Relaxed structures from a DFT study of interstitial H near the interface of HfO2 on GaAs(110)

They can include metastable forms and reference structures, such as a clean host or a free molecule. Learned potentials proposed many of the starting structures, and made any amorphous part.

A periodic cell (As48Ga48H5Hf39O78, charge +1), relaxed in HSE06:
218
Lattice="11.3358 0 0 0 12.0234 0 -0.0142 0.5917 27.5038" pbc="T T T"
Ga 8.212 2.288 0.123
As 1.256 0.124 0.313
As 6.898 4.393 0.284
Ga 2.838 2.068 0.434
As 1.326 4.059 0.425
Ga 8.692 10.394 0.49
Ga 8.502 6.185 0.636
Ga 2.667 10.171 0.58
As 1.303 8.094 0.72
As 7.334 8.338 0.655
Ga 2.637 6.04 0.798
Ga 5.847 0.2 2.199
As 9.815 2.191 2.195
Ga 0.015 0.242 2.41
As 4.299 2.13 2.416
Ga 5.658 4.186 2.416
As 4.312 10.255 2.378
Ga 11.31 4.101 2.459
As 4.321 6.22 2.508
Ga 5.699 8.252 2.511
As 9.952 6.152 2.564
As 9.96 10.263 2.559
Ga 11.251 8.213 2.705
As 7.079 0.178 4.349
Ga 8.514 2.165 4.307
As 1.43 0.221 4.43
Ga 2.918 2.167 4.446
As 1.464 4.159 4.408
As 7.079 4.155 4.421
Ga 2.866 10.249 4.407
Ga 2.855 6.193 4.493
Ga 8.471 6.163 4.509
As 7.104 8.203 4.503
Ga 8.495 10.229 4.512
As 1.469 8.216 4.556
As 9.926 2.184 6.341
Ga 5.687 0.176 6.372
Ga 0.026 4.176 6.397
Ga 5.68 4.171 6.446
As 4.253 10.211 6.433
Ga 0.017 0.191 6.455
As 4.272 2.169 6.477
As 4.277 6.185 6.492
As 9.937 6.181 6.468
Ga 0.014 8.194 6.531
Ga 5.669 8.207 6.483
As 9.945 10.201 6.494
Ga 8.511 2.18 8.354
As 1.458 4.184 8.385
Ga 2.833 10.209 8.447
As 7.115 12.181 8.366
Ga 2.842 2.161 8.473
As 7.088 4.177 8.453
Ga 2.866 6.187 8.505
Ga 8.506 6.184 8.461
As 1.446 8.179 8.515
As 7.093 8.199 8.48
Ga 8.54 10.184 8.505
As 1.407 12.2 8.492
As 9.974 2.195 10.335
Ga 5.673 12.181 10.338
Ga 0.06 4.191 10.366
Ga 5.624 4.169 10.44
As 4.239 2.144 10.486
As 4.259 6.201 10.538
As 9.928 6.164 10.456
Ga 0.051 8.133 10.531
Ga 5.646 8.227 10.462
As 9.994 10.149 10.517
As 4.199 10.209 10.472
Ga 0.016 12.198 10.539
Ga 8.494 2.262 12.249
As 7.278 12.17 12.205
As 1.524 4.153 12.331
As 7.025 4.175 12.44
Ga 8.376 6.199 12.353
As 7.02 8.217 12.473
Ga 8.565 10.108 12.5
Ga 2.74 10.195 12.492
Ga 2.905 2.112 12.579
As 1.45 8.103 12.577
As 1.366 12.214 12.635
Ga 2.963 6.13 12.663
Ga 5.673 12.08 13.926
As 10.018 2.311 14.206
Ga -0.005 4.468 14.15
As 9.68 6.224 14.398
Ga 11.178 8.195 14.425
As 4.152 10.216 14.416
Ga 5.675 4.12 14.51
Ga 5.643 8.236 14.524
As 4.332 2.03 14.569
Ga 11.143 12.21 14.616
As 9.786 10.193 14.699
As 4.304 6.159 14.772
H 8.97 2.346 15.299
O 1.145 5.025 15.445
O 6.476 11.678 15.604
H 6.578 8.468 15.762
O 7.015 4.065 15.953
O 0.406 8.011 16.322
O 0.09 0.708 16.525
Hf 4.371 11.919 16.617
Hf 8.333 5.504 16.657
Hf 1.563 6.25 16.812
O 8.638 7.944 17.204
O 9.067 3.762 17.287
Hf 10.258 9.083 17.329
O 6.541 6.255 17.385
Hf 7.235 11.58 17.375
O 3.089 1.186 17.483
O 5.865 1.156 17.504
O 2.745 10.752 17.483
Hf 10.411 2.293 17.624
Hf 6.908 2.829 17.642
O 3.229 7.488 17.634
O 8.54 1.262 17.74
O 2.889 4.917 17.711
O 5.38 10.489 17.775
O 5.089 3.765 17.852
O 8.946 10.599 17.898
Hf 4.622 5.934 17.969
O 0.242 5.558 18.055
Hf 1.316 12.194 18.07
O 1.083 2.474 18.202
Hf 3.202 3.021 18.39
Hf 3.704 9.292 18.478
O 8.702 5.917 18.676
O 0.077 10.419 18.661
Hf 7.424 7.487 18.77
O 10.831 0.949 19.14
O 10.585 7.955 19.067
O 5.305 7.766 19.174
O 7.245 11.704 19.498
Hf 10.545 5.945 19.634
Hf 9.329 11.744 19.615
O 7.15 3.211 19.663
O 10.413 3.483 19.68
O 2.153 9.084 19.87
O 1.925 0.703 19.997
O 4.955 5.252 19.959
O 4.334 2.155 20.058
O 2.251 3.772 20.051
O 7.721 9.211 20.059
O 4.179 10.415 20.223
Hf 0.713 2.445 20.438
Hf 0.156 9.164 20.375
Hf 6.196 10.571 20.714
O 7.286 6.891 20.789
H 7.774 8.536 20.764
Hf 8.77 3.418 20.926
O 8.919 1.268 20.984
Hf 5.522 3.474 20.977
O 0.658 6.414 21.03
O 10.128 10.624 21.086
O 9.388 5.317 21.209
Hf 5.272 6.823 21.223
Hf 3.461 0.624 21.265
O 3.31 7.088 21.427
Hf 2.256 5.191 21.56
O 10.04 8.09 21.7
O 5.405 12.149 21.655
O 5.299 8.859 21.845
Hf 3.109 9.181 21.755
O 0.153 1.326 22.091
O 0.892 3.727 22.112
O 7.209 4.371 22.1
O 4.101 4.301 22.232
O 1.134 8.937 22.232
O 7.514 10.888 22.373
O 2.88 1.9 22.605
Hf 8.174 6.282 22.582
O 3.051 11.081 22.579
O 5.933 2.346 22.724
O 9.304 3.023 22.849
Hf 9.22 9.63 22.784
Hf 9.668 0.941 22.889
O 5.884 6.544 23.148
Hf 0.189 7.272 23.076
O 7.744 8.306 23.291
O 1.774 5.929 23.371
Hf 6.261 12.312 23.457
O 9.975 6.081 23.615
Hf 0.948 2.453 23.754
O 10.033 11.191 23.821
Hf 5.797 8.674 23.899
O 3.54 8.828 23.931
Hf 4.221 3.078 23.971
Hf 7.599 3.221 24.025
O 7.915 1.177 24.073
O 10.257 8.627 24.2
O 5.521 10.628 24.301
O 4.587 0.99 24.504
O 7.804 5.355 24.477
O 10.719 1.485 24.622
Hf 3.408 11.419 24.572
O 1.718 12.478 24.677
O 2.423 3.26 24.837
O 4.009 5.079 24.772
O 0.181 4.27 24.89
O 5.917 3.57 25.017
Hf 5.817 5.71 25.204
O 0.885 7.308 25.164
Hf 2.033 5.29 25.289
O 0.96 9.908 25.338
Hf 9.816 5.123 25.388
Hf 11.315 11.71 25.428
O 5.717 7.653 25.543
Hf 2.549 8.565 25.671
O 8.813 3.413 25.785
Hf 10.739 8.608 26.111
O 3.419 10.337 26.305
O 3.12 6.799 26.415
O 9.741 6.817 26.571
O 10.016 10.458 26.609
H 3.883 2.636 26.78
H 6.421 8.888 26.964
As 7.036 0.722 27.499

A periodic cell (As48Ga48H5Hf39O78, net moment 1 μB), relaxed in HSE06:
218
Lattice="11.3358 0 0 0 12.0234 0 -0.0142 0.5917 27.5038" pbc="T T T"
As 7.06 0.146 0
Ga 8.222 2.307 0.112
As 1.257 0.138 0.313
As 6.906 4.405 0.287
Ga 2.84 2.079 0.44
As 1.335 4.071 0.438
Ga 8.701 10.407 0.484
Ga 8.511 6.196 0.635
Ga 2.659 10.179 0.58
As 1.288 8.109 0.719
As 7.342 8.349 0.66
Ga 2.633 6.063 0.798
Ga 5.855 0.213 2.201
As 9.823 2.204 2.197
Ga 0.025 0.257 2.411
As 4.308 2.144 2.42
Ga 5.667 4.2 2.416
As 4.317 10.268 2.374
Ga 11.319 4.112 2.464
As 4.327 6.235 2.505
Ga 5.707 8.267 2.513
As 9.961 6.164 2.567
As 9.967 10.278 2.559
Ga 11.258 8.226 2.707
Ga 8.525 2.18 4.308
As 1.442 0.234 4.433
As 7.089 0.192 4.352
As 1.476 4.173 4.415
As 7.087 4.169 4.424
Ga 2.88 10.262 4.406
Ga 2.93 2.181 4.45
Ga 2.867 6.207 4.492
Ga 8.482 6.175 4.511
As 7.115 8.217 4.504
Ga 8.507 10.243 4.512
As 1.48 8.23 4.556
As 9.939 2.198 6.342
Ga 5.702 0.19 6.378
Ga 0.041 4.19 6.406
As 4.266 10.225 6.431
Ga 0.032 0.206 6.46
As 4.286 2.183 6.481
Ga 5.695 4.185 6.453
As 4.292 6.198 6.491
As 9.949 6.194 6.469
Ga 0.029 8.208 6.532
Ga 5.685 8.221 6.487
As 9.959 10.215 6.492
Ga 8.529 2.195 8.36
As 1.473 4.198 8.393
Ga 2.848 10.223 8.447
As 7.132 12.195 8.369
As 1.421 0.191 8.497
Ga 2.859 2.174 8.48
As 7.103 4.19 8.459
Ga 2.883 6.2 8.506
Ga 8.524 6.196 8.467
As 1.462 8.192 8.512
As 7.11 8.213 8.483
Ga 8.56 10.198 8.508
As 9.988 2.212 10.34
Ga 5.691 12.192 10.346
Ga 0.082 4.204 10.383
As 4.259 2.157 10.489
Ga 5.646 4.182 10.455
As 4.28 6.214 10.532
As 9.945 6.176 10.46
Ga 0.071 8.143 10.532
Ga 5.667 8.243 10.472
As 4.214 10.223 10.467
As 10.017 10.162 10.513
Ga 0.033 12.217 10.553
As 7.304 12.178 12.202
Ga 8.503 2.279 12.255
As 1.549 4.165 12.348
Ga 8.399 6.212 12.368
As 7.038 4.193 12.458
As 7.042 8.232 12.479
Ga 8.596 10.119 12.503
Ga 2.747 10.217 12.484
Ga 2.933 2.12 12.587
As 1.476 8.113 12.566
As 1.375 12.237 12.65
Ga 2.992 6.143 12.66
Ga 5.726 12.062 13.947
As 10.016 2.327 14.203
Ga 0.005 4.47 14.162
As 9.698 6.225 14.406
Ga 11.205 8.186 14.415
As 4.152 10.236 14.401
Ga 5.646 8.263 14.528
As 4.386 2.035 14.557
Ga 5.714 4.136 14.563
As 9.828 10.197 14.683
Ga 11.146 12.242 14.653
As 4.318 6.175 14.767
H 8.982 2.389 15.307
O 1.129 4.993 15.49
O 6.517 11.59 15.599
H 6.578 8.532 15.766
O 7.027 4.066 15.998
O 0.459 8.01 16.3
O 0.097 0.772 16.537
Hf 4.352 11.97 16.595
Hf 8.336 5.584 16.72
Hf 1.588 6.244 16.829
O 8.736 7.888 17.111
O 9.082 3.817 17.315
Hf 10.291 9.07 17.302
O 6.534 6.338 17.386
Hf 7.135 11.249 17.404
O 5.93 1.065 17.487
O 3.109 1.225 17.487
O 2.684 10.784 17.463
Hf 10.426 2.37 17.683
Hf 6.951 2.763 17.653
O 2.937 4.916 17.694
O 3.241 7.488 17.651
O 5.222 10.477 17.714
O 8.649 1.306 17.907
O 5.136 3.744 17.886
O 9.015 10.602 17.862
Hf 4.655 5.947 18.005
O 0.295 5.603 18.122
Hf 1.314 12.238 18.081
O 1.125 2.521 18.227
Hf 3.236 3.039 18.412
Hf 3.643 9.321 18.471
O 8.722 6.036 18.688
Hf 7.389 7.673 18.744
O 0.092 10.497 18.672
O 10.631 8.024 19.069
O 10.906 1.006 19.195
O 5.288 7.794 19.216
O 7.244 11.639 19.475
Hf 9.337 11.833 19.518
Hf 10.531 6.026 19.65
O 7.158 3.224 19.674
O 10.438 3.509 19.693
O 2.133 9.13 19.887
O 1.972 0.73 20.006
O 4.938 5.26 19.979
O 4.366 2.157 20.08
O 2.292 3.798 20.075
O 4.196 10.414 20.224
O 7.787 9.19 20.293
Hf 0.75 2.468 20.446
Hf 0.14 9.269 20.383
Hf 6.222 10.547 20.746
O 7.265 6.896 20.797
Hf 8.786 3.432 20.917
H 7.736 8.431 20.913
O 8.903 1.296 20.972
Hf 5.538 3.489 20.986
O 0.658 6.41 21.072
O 10.109 10.712 21.076
O 9.388 5.339 21.212
Hf 5.274 6.841 21.226
Hf 3.492 0.633 21.276
O 3.303 7.111 21.433
Hf 2.268 5.211 21.575
O 10.071 8.122 21.674
O 5.428 12.142 21.672
Hf 3.11 9.197 21.753
O 5.293 8.87 21.878
O 0.165 1.341 22.093
O 0.914 3.742 22.134
O 7.218 4.374 22.11
O 1.135 8.977 22.241
O 4.117 4.312 22.257
O 7.52 10.924 22.429
O 2.894 1.906 22.619
Hf 8.165 6.285 22.576
O 3.066 11.093 22.591
O 5.941 2.35 22.738
Hf 9.204 9.653 22.736
O 9.316 3.029 22.843
Hf 9.672 0.936 22.851
Hf 0.195 7.296 23.055
O 5.88 6.55 23.164
O 7.743 8.314 23.288
O 1.792 5.959 23.391
Hf 6.272 12.323 23.477
O 9.978 6.106 23.609
Hf 0.951 2.457 23.757
O 10.044 11.195 23.802
Hf 5.806 8.686 23.916
O 3.541 8.842 23.946
Hf 4.226 3.085 23.98
Hf 7.61 3.223 24.016
O 7.933 1.189 24.078
O 10.238 8.649 24.179
O 5.523 10.637 24.329
O 4.589 1.001 24.526
O 7.814 5.361 24.477
O 10.715 1.492 24.612
Hf 3.415 11.429 24.578
O 1.717 12.484 24.684
O 2.424 3.268 24.849
O 4.012 5.082 24.798
O 0.184 4.285 24.897
O 5.93 3.579 25.02
Hf 5.825 5.718 25.194
O 0.869 7.326 25.169
Hf 2.033 5.297 25.29
O 0.951 9.918 25.336
Hf 9.817 5.144 25.375
Hf 11.302 11.722 25.407
O 5.727 7.657 25.559
Hf 2.537 8.577 25.664
O 8.825 3.429 25.792
Hf 10.726 8.622 26.078
O 3.409 10.345 26.315
O 3.108 6.816 26.42
O 9.735 6.83 26.569
O 10.006 10.477 26.601
H 3.892 2.649 26.793
H 6.427 8.889 26.969

A periodic cell (As48Ga48H5Hf39O78, charge -1), relaxed in HSE06:
218
Lattice="11.3358 0 0 0 12.0234 0 -0.0142 0.5917 27.5038" pbc="T T T"
As 7.048 0.129 0.015
Ga 8.2 2.296 0.098
As 1.253 0.126 0.3
As 6.889 4.392 0.296
Ga 2.838 2.059 0.45
As 1.338 4.047 0.469
Ga 8.692 10.389 0.478
Ga 8.506 6.173 0.645
Ga 2.649 10.167 0.567
As 1.27 8.103 0.725
As 7.335 8.325 0.658
Ga 2.611 6.055 0.81
Ga 5.859 0.191 2.216
As 9.818 2.182 2.195
Ga 0.032 0.239 2.402
As 4.314 2.122 2.43
Ga 5.667 4.183 2.425
As 4.316 10.247 2.366
Ga 11.319 4.083 2.479
As 4.324 6.218 2.509
Ga 5.707 8.246 2.513
As 9.967 6.141 2.573
As 9.967 10.259 2.557
Ga 11.261 8.209 2.715
Ga 8.535 2.157 4.307
As 1.45 0.21 4.433
As 7.099 0.168 4.367
As 1.486 4.149 4.428
As 7.095 4.147 4.434
Ga 2.891 10.239 4.401
Ga 2.942 2.156 4.46
Ga 2.878 6.185 4.503
Ga 8.493 6.151 4.513
As 7.127 8.195 4.502
Ga 8.52 10.222 4.516
As 1.488 8.208 4.566
As 9.954 2.174 6.34
Ga 5.724 0.163 6.397
Ga 0.061 4.164 6.422
As 4.286 10.198 6.426
Ga 0.049 0.182 6.464
As 4.306 2.156 6.492
Ga 5.716 4.159 6.472
As 4.311 6.173 6.501
As 9.967 6.168 6.47
Ga 0.048 8.181 6.547
Ga 5.708 8.195 6.491
As 9.977 10.19 6.497
Ga 8.557 2.167 8.363
As 1.498 4.17 8.409
Ga 2.869 10.196 8.437
As 7.157 12.167 8.39
Ga 2.885 2.147 8.494
As 7.128 4.162 8.481
Ga 2.912 6.17 8.524
Ga 8.555 6.167 8.472
As 1.489 8.162 8.526
As 7.137 8.184 8.486
Ga 8.591 10.169 8.521
As 1.446 12.188 8.497
As 10.034 2.176 10.326
Ga 0.129 4.169 10.415
As 4.238 10.198 10.449
Ga 5.718 12.164 10.373
As 4.286 2.13 10.505
Ga 5.673 4.155 10.489
As 9.986 6.143 10.457
Ga 5.684 8.217 10.468
As 10.064 10.125 10.518
As 4.304 6.184 10.556
Ga 0.121 8.104 10.565
Ga 0.078 12.184 10.566
Ga 8.552 2.236 12.235
As 7.336 12.145 12.215
Ga 8.42 6.2 12.341
As 1.576 4.129 12.399
As 7.095 4.152 12.478
As 7.064 8.215 12.462
Ga 8.634 10.095 12.499
Ga 2.8 10.188 12.477
Ga 2.979 2.088 12.615
As 1.534 8.079 12.606
Ga 3.043 6.086 12.713
As 1.417 12.204 12.669
Ga 5.856 11.977 14.047
As 10.03 2.327 14.176
Ga 11.325 4.491 14.196
As 9.701 6.272 14.362
Ga 11.223 8.209 14.429
As 4.213 10.185 14.381
Ga 5.698 8.207 14.533
As 4.481 1.962 14.569
Ga 5.841 4.044 14.633
As 9.847 10.197 14.669
Ga 11.151 12.253 14.658
As 4.435 6.086 14.798
H 8.975 2.347 15.259
O 1.13 5.064 15.482
H 6.654 8.48 15.745
O 6.628 11.539 15.692
O 7.17 3.905 16.147
O 0.376 8.038 16.341
O 0.102 0.808 16.518
Hf 4.244 11.922 16.574
Hf 8.415 5.545 16.691
O 9.747 4.143 16.916
Hf 1.548 6.286 16.869
O 8.659 7.882 17.182
Hf 10.198 9.102 17.327
O 6.512 6.23 17.392
O 3.05 1.22 17.463
O 5.066 10.324 17.512
O 2.6 10.773 17.462
O 5.807 0.898 17.598
Hf 10.489 2.488 17.612
O 3.196 7.472 17.554
Hf 6.979 11.077 17.567
Hf 6.776 2.612 17.742
O 2.87 4.895 17.706
O 5.048 3.702 17.833
O 8.982 10.747 17.768
O 8.656 1.652 17.928
Hf 4.605 5.893 17.97
Hf 1.272 12.242 18.09
O 1.126 2.557 18.237
O 0.384 5.716 18.271
Hf 3.172 3.029 18.437
Hf 3.585 9.27 18.451
O 8.708 5.891 18.683
O 0.017 10.513 18.663
Hf 7.292 7.499 18.791
O 6.95 9.434 18.953
O 10.516 8.057 19.101
O 10.917 1.048 19.183
O 5.13 7.577 19.2
O 7.289 11.797 19.546
Hf 9.352 11.899 19.482
O 7.088 3.219 19.688
O 10.419 3.569 19.694
Hf 10.491 6.054 19.703
O 2.071 9.139 19.871
O 1.966 0.731 20.005
O 4.893 5.172 19.985
O 4.361 2.139 20.065
O 2.261 3.767 20.124
O 4.267 10.265 20.162
Hf 0.084 9.286 20.399
Hf 0.697 2.456 20.468
Hf 6.387 10.436 20.737
O 7.215 6.964 20.782
O 8.933 1.352 20.946
Hf 8.748 3.45 20.901
Hf 5.491 3.474 21.022
O 10.044 10.722 21.018
O 0.615 6.393 21.128
H 7.894 9.29 21.116
O 9.32 5.364 21.239
Hf 5.215 6.784 21.214
Hf 3.502 0.628 21.267
O 3.259 7.088 21.44
Hf 2.218 5.19 21.605
O 5.405 12.032 21.649
O 10.043 8.111 21.673
Hf 3.108 9.188 21.704
O 5.27 8.821 21.894
O 0.106 1.323 22.106
O 7.159 4.385 22.105
O 0.861 3.727 22.163
O 1.112 8.971 22.226
O 4.073 4.306 22.296
O 3.027 11.074 22.54
O 7.625 11.128 22.473
O 2.875 1.891 22.609
Hf 8.109 6.33 22.582
O 5.887 2.32 22.745
Hf 9.094 9.639 22.69
Hf 9.573 0.907 22.847
O 9.258 3.03 22.833
Hf 0.162 7.314 23.062
O 5.844 6.528 23.175
O 1.759 5.955 23.419
O 7.688 8.321 23.412
Hf 6.232 12.323 23.453
O 9.931 6.118 23.61
Hf 0.892 2.42 23.759
O 10.057 11.175 23.758
Hf 5.739 8.655 23.926
O 3.481 8.866 23.945
Hf 4.17 3.052 24.004
Hf 7.569 3.229 24.009
O 7.879 1.217 24.119
O 10.194 8.646 24.173
O 5.5 10.62 24.292
O 4.525 0.968 24.53
O 7.77 5.364 24.476
Hf 3.372 11.383 24.538
O 10.652 1.476 24.616
O 1.672 12.451 24.647
O 3.96 5.049 24.83
O 2.364 3.237 24.859
O 0.133 4.278 24.922
O 5.887 3.565 25.022
Hf 5.774 5.701 25.187
O 0.826 7.314 25.187
Hf 1.98 5.272 25.303
O 0.925 9.894 25.343
Hf 9.768 5.15 25.361
Hf 11.252 11.694 25.358
O 5.612 7.628 25.581
Hf 2.505 8.559 25.668
O 8.78 3.433 25.794
Hf 10.687 8.61 26.052
O 3.384 10.33 26.306
O 3.051 6.793 26.433
O 9.706 6.814 26.579
O 9.973 10.475 26.59
H 3.889 2.65 26.801
H 6.422 8.836 26.965

A periodic cell (As48Ga48H5Hf39O78, charge -1), relaxed in HSE06:
218
Lattice="11.3358 0 0 0 12.0234 0 -0.0142 0.5917 27.5038" pbc="T T T"
As 7.043 0.112 0.006
Ga 8.206 2.272 0.103
As 1.228 0.1 0.304
As 6.89 4.365 0.295
Ga 2.814 2.036 0.444
As 1.314 4.03 0.453
Ga 8.684 10.367 0.472
Ga 8.495 6.155 0.635
Ga 2.624 10.141 0.579
As 1.247 8.075 0.719
As 7.325 8.31 0.661
Ga 2.599 6.033 0.8
Ga 5.837 0.179 2.201
As 9.803 2.169 2.2
Ga 0.009 0.225 2.405
As 4.29 2.11 2.423
Ga 5.649 4.168 2.414
As 4.294 10.235 2.369
Ga 11.299 4.075 2.471
As 4.306 6.202 2.499
Ga 5.686 8.234 2.507
As 9.943 6.13 2.571
As 9.948 10.245 2.554
Ga 11.239 8.194 2.709
Ga 8.508 2.15 4.308
As 1.425 0.204 4.432
As 7.071 0.162 4.354
As 1.46 4.144 4.42
As 7.068 4.139 4.426
Ga 2.865 10.234 4.403
Ga 2.915 2.151 4.452
Ga 8.465 6.144 4.51
Ga 2.853 6.178 4.488
As 7.098 8.189 4.497
Ga 8.492 10.215 4.507
As 1.464 8.202 4.557
As 9.924 2.173 6.342
Ga 5.689 0.164 6.38
Ga 0.028 4.165 6.41
As 4.251 10.2 6.43
Ga 0.019 0.182 6.46
As 4.272 2.158 6.482
Ga 5.683 4.16 6.457
As 4.278 6.173 6.486
As 9.935 6.17 6.469
Ga 0.016 8.184 6.533
Ga 5.672 8.197 6.48
As 9.945 10.192 6.488
Ga 8.519 2.174 8.363
As 1.459 4.176 8.397
Ga 2.835 10.205 8.448
As 7.119 12.175 8.37
Ga 2.848 2.154 8.482
As 7.092 4.169 8.462
Ga 2.871 6.18 8.5
Ga 8.514 6.175 8.47
As 1.45 8.173 8.511
As 7.1 8.194 8.47
Ga 8.55 10.179 8.507
As 1.407 12.196 8.499
As 9.977 2.195 10.342
Ga 0.072 4.187 10.392
Ga 5.681 12.176 10.351
As 4.248 2.143 10.489
Ga 5.638 4.168 10.463
As 4.27 6.198 10.519
As 9.937 6.16 10.46
Ga 0.063 8.128 10.535
Ga 5.655 8.228 10.453
As 10.009 10.147 10.509
As 4.201 10.209 10.466
Ga 0.027 12.202 10.563
As 7.299 12.166 12.198
Ga 8.491 2.273 12.26
As 1.533 4.157 12.357
Ga 8.398 6.203 12.374
As 7.034 8.22 12.447
As 7.027 4.189 12.466
Ga 8.592 10.105 12.505
Ga 2.741 10.205 12.496
Ga 2.921 2.112 12.591
Ga 2.985 6.13 12.648
As 1.469 8.1 12.563
As 1.362 12.227 12.662
Ga 5.728 12.043 13.951
As 10 2.335 14.204
Ga 11.326 4.481 14.18
As 9.678 6.229 14.419
Ga 11.203 8.172 14.421
As 4.157 10.218 14.403
As 4.397 2.034 14.539
Ga 5.642 8.23 14.495
Ga 5.717 4.149 14.591
As 9.827 10.182 14.674
Ga 11.119 12.249 14.676
As 4.29 6.17 14.75
H 8.964 2.409 15.305
O 1.119 4.995 15.506
O 6.523 11.556 15.586
H 6.647 8.432 15.672
O 7.018 4.093 16.019
O 0.469 8.012 16.297
O 0.081 0.794 16.535
Hf 4.323 12.008 16.584
Hf 8.326 5.654 16.795
Hf 1.599 6.241 16.85
O 8.799 7.835 17.164
O 9.091 3.863 17.328
Hf 10.306 9.068 17.316
O 5.926 1.087 17.43
Hf 7.09 11.18 17.401
O 3.091 1.25 17.484
O 6.545 6.357 17.478
O 2.636 10.798 17.454
Hf 10.415 2.409 17.72
Hf 6.949 2.774 17.66
O 2.952 4.928 17.706
O 3.257 7.497 17.671
O 5.136 10.545 17.716
O 9.02 10.637 17.803
O 8.656 1.365 17.945
O 5.139 3.758 17.922
H 6.961 9.274 17.862
O 0.302 5.604 18.141
Hf 4.678 5.971 18.072
Hf 1.29 12.248 18.084
O 1.121 2.518 18.25
Hf 3.241 3.053 18.43
Hf 3.618 9.349 18.477
O 0.077 10.492 18.664
O 8.737 6.034 18.772
Hf 7.465 7.725 18.94
O 10.674 8.014 19.073
O 10.895 0.993 19.206
O 5.285 7.793 19.291
O 7.202 11.658 19.438
Hf 9.298 11.825 19.492
O 7.149 3.231 19.692
O 10.444 3.495 19.711
Hf 10.55 6.016 19.688
O 2.117 9.146 19.895
O 1.98 0.705 20.008
O 4.866 5.244 20.03
O 4.37 2.145 20.089
O 2.288 3.781 20.091
O 4.221 10.359 20.231
O 7.796 9.201 20.283
Hf 0.131 9.281 20.391
Hf 0.755 2.434 20.461
Hf 6.301 10.454 20.749
O 7.219 6.771 20.824
Hf 8.782 3.411 20.93
O 8.876 1.275 20.966
Hf 5.532 3.477 21.004
O 0.67 6.359 21.107
O 10.093 10.71 21.062
O 9.396 5.306 21.244
Hf 5.264 6.852 21.246
Hf 3.518 0.595 21.268
O 3.276 7.091 21.466
Hf 2.29 5.176 21.6
O 10.085 8.07 21.643
O 5.436 12.088 21.671
Hf 3.105 9.177 21.752
O 5.265 8.85 21.934
O 0.148 1.299 22.091
O 7.216 4.32 22.142
O 0.925 3.699 22.153
O 1.123 8.953 22.245
O 4.105 4.26 22.3
O 7.528 10.913 22.429
O 2.891 1.852 22.623
Hf 8.141 6.257 22.577
O 3.056 11.065 22.587
O 5.92 2.309 22.75
Hf 9.146 9.582 22.659
Hf 9.646 0.873 22.828
O 9.312 2.979 22.851
Hf 0.188 7.263 23.046
O 5.85 6.511 23.196
O 7.715 8.27 23.326
O 1.791 5.925 23.417
Hf 6.253 12.282 23.47
O 9.97 6.078 23.618
Hf 0.935 2.399 23.756
O 10.023 11.128 23.766
Hf 4.211 3.026 24.001
Hf 7.599 3.175 24.013
Hf 5.791 8.645 23.95
O 3.513 8.844 23.975
O 7.919 1.144 24.074
O 10.204 8.613 24.146
O 5.525 10.599 24.351
O 4.57 0.948 24.541
O 7.803 5.317 24.485
O 10.689 1.434 24.601
Hf 3.399 11.372 24.574
O 1.694 12.422 24.681
O 3.993 5.021 24.838
O 2.402 3.21 24.862
O 0.167 4.234 24.907
O 5.923 3.532 25.032
Hf 5.809 5.671 25.188
O 0.832 7.285 25.178
Hf 2.01 5.241 25.297
O 0.919 9.864 25.334
Hf 9.801 5.106 25.367
Hf 11.261 11.662 25.368
O 5.688 7.604 25.591
Hf 2.502 8.537 25.672
O 8.813 3.387 25.804
Hf 10.684 8.576 26.037
O 3.375 10.304 26.33
O 3.067 6.774 26.429
O 9.705 6.787 26.57
O 9.97 10.437 26.585
H 3.876 2.61 26.808
H 6.411 8.839 26.971
